Computed values

ScMnGe2 (Pbam) | r2SCAN | d(log moment)/d(log volume) 1.27 | K 80.7 GPa